DFT results

* Mn3Si (trimanganese silicide) (Pm-3n, cubic), (2 1 0)-oriented surface: r2SCAN meta-GGA specific surface energy 1.53 J m-2
* CsBiMnCl6(11-20) surface (P312, trigonal): r2SCAN+U+rVV10 specific surface energy 0.26 J m-2
* ScHf5Si4 (Amm2), (031) surface: r2SCAN meta-GGA specific surface energy 2.20 J m-2
* chalcopyrite silver thioaluminate(2 1 1) surface (I-42d, tetragonal): r2SCAN meta-GGA specific surface energy 0.66 J m-2
* ZnAl(10-17) surface (R-3m, rhombohedral): r2SCAN+D4 specific surface energy 0.95 J m-2
* Dy (dysprosium) (P63/mmc, hexagonal), (0001)-oriented surface: r2SCAN+rVV10 specific surface energy 1.24 J m-2
* Hf2NbIn(2 2 1) surface (Cmcm, orthorhombic): r2SCAN+rVV10 specific surface energy 2.08 J m-2
* Sc2O3 (scandium sesquioxide) (R-3c, rhombohedral), (0001)-oriented surface: r2SCAN meta-GGA specific surface energy 1.72 J m-2
* defect chalcopyrite cadmium gallium telluride(1 0 3) surface: r2SCAN meta-GGA specific surface energy 0.38 J m-2
* Cd3ZnO4(1 0 0) surface (Pmn21, orthorhombic): r2SCAN meta-GGA specific surface energy 0.98 J m-2
* ZnMnSi2O6(1 3 -1) surface (C2/c, monoclinic): r2SCAN+U specific surface energy 1.06 J m-2
* NaHgF3(11-26) surface (R3c, rhombohedral): r2SCAN+rVV10 specific surface energy 0.58 J m-2
* Sr5Ta2O10(0 0 1) surface (P21, monoclinic): r2SCAN meta-GGA specific surface energy 0.87 J m-2
* NiVTe2(10-11) surface (P-3m1, trigonal): r2SCAN meta-GGA specific surface energy 0.41 J m-2
* Pr2InN(0 0 1) surface (Cmcm, orthorhombic): r2SCAN meta-GGA specific surface energy 0.86 J m-2
* BaMg3GeN4(1 0 0) surface (Cm, monoclinic): r2SCAN meta-GGA (remark: may be polar) specific surface energy 1.10 J m-2
* PrZn2P2 (P-3m1), (10-13) surface: r2SCAN meta-GGA specific surface energy 0.63 J m-2
* TiMoTc2(2 2 1) surface (Fm-3m, cubic): r2SCAN meta-GGA specific surface energy 3.25 J m-2
* Te2BrCl(0 0 1) surface (C2/m, monoclinic): r2SCAN+rVV10 specific surface energy 0.13 J m-2
* Mg2NiIn8(1 0 1) surface (P4/mmm, tetragonal), no spin: r2SCAN meta-GGA (remark: perhaps lowered by a distortion) specific surface energy 0.54 J m-2
* Ga2TeSe2(1 0 0) surface (Cc, monoclinic): r2SCAN meta-GGA specific surface energy 0.40 J m-2
* SrTe3O8(1 2 0) surface (P42/m, tetragonal): r2SCAN meta-GGA (remark: may be polar) specific surface energy 0.84 J m-2
* Bi3AsTe6 (R3m), (11-20) surface: r2SCAN+rVV10 specific surface energy 0.50 J m-2
* NaCrSi2O6 (C2/c), (22-1) surface: r2SCAN+U specific surface energy 1.28 J m-2